Simulation summary

Q: What does PBE+D3 give for a two-dimensional crystal of AlB3N4?
A: The electron affinity is 1.13 eV.

Q: What does DFT (PBE) give for the (11-20) surface of R8 Ge [R-3] (6.2 Å film, hydrogen-capped)?
A: The electron affinity is 3.73 eV.

Q: What does r2SCAN meta-GGA give for the (100) surface of Hf2N2O [C2/m] (17.8 Å film)?
A: The electron affinity is 2.61 eV.

Q: What does AM05 give for a (10-10)-oriented surface of wurtzite AlAs [No. 186] (10.4 Å film)?
A: The electron affinity is 3.63 eV.
Experiment gives AlAs (zincblende, F-43m) an electron affinity of 3.5 eV (298 K).